Simulation summary

## Sr₅Nb₄O₁₅ (space group #164)
DFT-HSE06 results
density: 5.475 g/cm3
average distance from each atom to its closest neighbor: 2.047 Å
lattice parameter a: 5.653 Å
lattice parameter c: 11.51 Å
average bond length from Sr to its 12 closest atoms: 2.839 Å
experiment: Sr5Nb4O15 (phase not stated): density 5.49 g/cm³ (from XRD lattice parameters)

## Ni₂Cu₄Sn₇Sb (space group #6)
DFT-PBEsol results
density: 8.162 g/cm3
average distance from each atom to its closest neighbor: 2.564 Å
lattice parameter a: 7.272 Å
b-axis lattice constant: 4.199 Å
lattice parameter c: 9.150 Å
β (conventional cell): 105.3 degrees

## Mg₂Cd₂S₂TeSe (space group #6)
DFT-r2SCAN results
density: 4.149 g/cm3
average distance from each atom to its closest neighbor: 2.530 Å
lattice parameter a: 6.909 Å
b-axis lattice constant: 4.283 Å
lattice parameter c: 7.360 Å
β (conventional cell): 90.16 degrees

## HgIn2PbI2Cl2 (space group Cm)
DFT-r2SCAN results
density: 5.690 g/cm3
average distance from each atom to its closest neighbor: 3.088 Å
lattice parameter a: 13.69 Å
b-axis lattice constant: 4.529 Å
lattice parameter c: 9.956 Å
β (conventional cell): 114.5 degrees

## RhCuAg7 (space group Imm2)
DFT-r2SCAN results
density: 10.48 g/cm3
average distance from each atom to its closest neighbor: 2.761 Å
lattice parameter a: 4.073 Å
b-axis lattice constant: 8.483 Å
lattice parameter c: 8.453 Å
average bond length from Cu to its 12 closest atoms: 2.820 Å

## Cu₃SbTeS₃ (space group #8)
DFT-r2SCAN results
density: 5.222 g/cm3
average distance from each atom to its closest neighbor: 2.344 Å
average bond length from S to its 4 closest atoms: 2.344 Å
average bond length from Te to its 4 closest atoms: 2.613 Å

## ordered Cd₀.₆Hg₀.₄S (space group #44)
DFT-HSE06 results
density: 5.794 g/cm3
average distance from each atom to its closest neighbor: 2.554 Å
lattice parameter a: 4.177 Å
b-axis lattice constant: 20.87 Å
lattice parameter c: 5.909 Å
average bond length from S to its 4 closest atoms: 2.558 Å

## MgTl₂SiSe₄ (space group #121)
DFT-r2SCAN results
density: 5.973 g/cm3
average distance from each atom to its closest neighbor: 2.578 Å
lattice parameter a: 8.128 Å
lattice parameter c: 6.539 Å
average bond length from Se to its 2 closest atoms: 2.449 Å

## PtNi₂Te₃Se₂S (space group #1)
r2SCAN+rVV10 results
density: 7.956 g/cm3
average distance from each atom to its closest neighbor: 2.437 Å
lattice parameter a: 6.282 Å
b-axis lattice constant: 6.314 Å
lattice parameter c: 6.317 Å
average bond length from Se to its 3 closest atoms: 2.494 Å

## Sc2Co3Cu2Au2 (space group Fmm2)
DFT-r2SCAN results
density: 9.984 g/cm3
average distance from each atom to its closest neighbor: 2.543 Å
lattice parameter a: 4.781 Å
b-axis lattice constant: 13.11 Å
lattice parameter c: 8.363 Å
average bond length from Cu to its 13 closest atoms: 2.827 Å

## Pt4Se3SO16 (space group Imm2)
DFT-HSE06 results
density: 7.604 g/cm3
average distance from each atom to its closest neighbor: 1.817 Å
lattice parameter a: 6.495 Å
b-axis lattice constant: 12.66 Å
lattice parameter c: 6.933 Å
average bond length from Se to its 2 closest atoms: 1.680 Å

## Bi₄As₄Se₈Te₃S (space group #6)
rev-vdW-DF2 results
density: 6.676 g/cm3
average distance from each atom to its closest neighbor: 2.738 Å
lattice parameter a: 7.060 Å
b-axis lattice constant: 4.040 Å
lattice parameter c: 19.19 Å
β (conventional cell): 97.48 degrees

## La₇YHf₆ (space group #38)
DFT-r2SCAN results
density: 8.523 g/cm3
average distance from each atom to its closest neighbor: 3.257 Å
lattice parameter a: 4.712 Å
b-axis lattice constant: 4.711 Å
lattice parameter c: 37.43 Å
average bond length from Y to its 12 closest atoms: 3.540 Å

## Mg₃CdHf₄Bi₄ (space group #38)
DFT-r2SCAN results
density: 9.892 g/cm3
average distance from each atom to its closest neighbor: 3.035 Å
lattice parameter c: 14.95 Å
average bond length from Mg to its 9 closest atoms: 3.127 Å
average bond length from Cd to its 9 closest atoms: 3.103 Å

## AsPSe₃ (space group #12)
HSE06+D3 results
density: 4.863 g/cm3
average distance from each atom to its closest neighbor: 2.355 Å
lattice parameter a: 13.14 Å
b-axis lattice constant: 3.619 Å
lattice parameter c: 10.55 Å
β (conventional cell): 111.0 degrees

## MgAs₂ (space group #64)
DFT-r2SCAN results
density: 4.458 g/cm3
average distance from each atom to its closest neighbor: 2.535 Å
lattice parameter a: 7.905 Å
b-axis lattice constant: 8.605 Å
lattice parameter c: 11.44 Å
average bond length from As to its 7 closest atoms: 2.902 Å

## ScAlSe₃ (space group #36)
r2SCAN+D3(BJ) results
density: 4.372 g/cm3
average distance from each atom to its closest neighbor: 2.512 Å
lattice parameter a: 3.688 Å
b-axis lattice constant: 18.98 Å
lattice parameter c: 6.705 Å
average bond length from Al to its 3 closest atoms: 2.422 Å

## Hg₃AsPCl₂ (space group #1)
HSE06+D3 results
density: 6.434 g/cm3
average distance from each atom to its closest neighbor: 2.396 Å
average bond length from As to its 3 closest atoms: 2.460 Å
average bond length from P to its 3 closest atoms: 2.396 Å

## Ce₄TeSe₃F₄ (space group #107)
DFT-PBEsol results
density: 7.032 g/cm3
average distance from each atom to its closest neighbor: 2.687 Å
lattice parameter a: 5.698 Å
lattice parameter c: 14.56 Å
average bond length from Te to its 13 closest atoms: 3.296 Å
average bond length from Se to its 13 closest atoms: 3.266 Å

## LaPrRh₆B₄ (space group #191)
DFT-PBEsol results
density: 9.871 g/cm3
average distance from each atom to its closest neighbor: 2.348 Å
lattice parameter a: 5.427 Å
lattice parameter c: 6.203 Å
average bond length from Pr to its 20 closest atoms: 3.120 Å
average bond length from La to its 20 closest atoms: 3.130 Å

## In₃GaAl₂N₄P₂ (space group #5)
DFT-r2SCAN results
density: 5.067 g/cm3
average distance from each atom to its closest neighbor: 2.093 Å
lattice parameter a: 5.056 Å
b-axis lattice constant: 15.03 Å
lattice parameter c: 5.056 Å
β (conventional cell): 91.31 degrees

## Cu₃AgCd₂Ge₂Te₈ (space group #5)
DFT-PBEsol results
density: 6.087 g/cm3
average distance from each atom to its closest neighbor: 2.596 Å
lattice parameter a: 8.752 Å
b-axis lattice constant: 12.00 Å
lattice parameter c: 8.778 Å
β (conventional cell): 90.03 degrees

## HfTi2Co2Li3 (space group Ama2)
DFT-r2SCAN results
density: 5.601 g/cm3
lattice parameter a: 5.880 Å
b-axis lattice constant: 12.01 Å
lattice parameter c: 6.936 Å
average bond length from Hf to its 12 closest atoms: 2.818 Å
average bond length from Ti to its 12 closest atoms: 2.805 Å

## ordered Ta₀.₅Nb₁.₅S₅ (space group #1)
DFT-r2SCAN results
density: 4.110 g/cm3
average distance from each atom to its closest neighbor: 2.282 Å
lattice parameter a: 6.317 Å
b-axis lattice constant: 6.856 Å
lattice parameter c: 8.222 Å
average bond length from Ta to its 6 closest atoms: 2.507 Å

## La₄AlInO (space group #107)
DFT-r2SCAN results
density: 5.676 g/cm3
average distance from each atom to its closest neighbor: 2.802 Å
lattice parameter a: 4.886 Å
lattice parameter c: 17.48 Å
average bond length from Al to its 9 closest atoms: 3.388 Å
average bond length from In to its 9 closest atoms: 3.502 Å

## Ca₃Ag₆SnSi₅ (space group #42)
DFT-r2SCAN results
density: 5.695 g/cm3
average distance from each atom to its closest neighbor: 2.626 Å
lattice parameter a: 6.081 Å
b-axis lattice constant: 18.39 Å
lattice parameter c: 10.70 Å
average bond length from Si to its 5 closest atoms: 2.547 Å

## La2ZnAg7 (space group Amm2)
DFT-r2SCAN results
density: 8.162 g/cm3
average distance from each atom to its closest neighbor: 2.732 Å
lattice parameter a: 6.101 Å
b-axis lattice constant: 6.891 Å
lattice parameter c: 10.63 Å
average bond length from Zn to its 5 closest atoms: 2.598 Å

## Ta3VB4 (space group Cm)
DFT-r2SCAN results
density: 12.29 g/cm3
average distance from each atom to its closest neighbor: 2.105 Å
lattice parameter a: 6.469 Å
b-axis lattice constant: 6.222 Å
lattice parameter c: 4.574 Å
β (conventional cell): 110.7 degrees

## WCoGe (space group #62)
DFT-r2SCAN results
density: 13.23 g/cm3
average distance from each atom to its closest neighbor: 2.395 Å
lattice parameter a: 6.176 Å
b-axis lattice constant: 3.631 Å
lattice parameter c: 7.059 Å
average bond length from W to its 11 closest atoms: 2.740 Å

## Zr₄HfTaMo₂C₈ (space group #12)
DFT-r2SCAN results
density: 8.801 g/cm3
average distance from each atom to its closest neighbor: 2.260 Å
lattice parameter a: 11.19 Å
b-axis lattice constant: 6.455 Å
lattice parameter c: 6.471 Å
β (conventional cell): 125.2 degrees

## FeAl₂Cd₄ (space group #12)
DFT-r2SCAN results
density: 7.051 g/cm3
average distance from each atom to its closest neighbor: 2.655 Å
lattice parameter a: 7.069 Å
b-axis lattice constant: 8.242 Å
lattice parameter c: 9.073 Å
β (conventional cell): 94.49 degrees

## ordered Hf₀.₅Zr₀.₅Re₂ (space group #186)
DFT-r2SCAN results
density: 16.33 g/cm3
average distance from each atom to its closest neighbor: 2.736 Å
lattice parameter a: 5.258 Å
lattice parameter c: 8.618 Å
average bond length from Hf to its 16 closest atoms: 3.116 Å
average bond length from Zr to its 16 closest atoms: 3.117 Å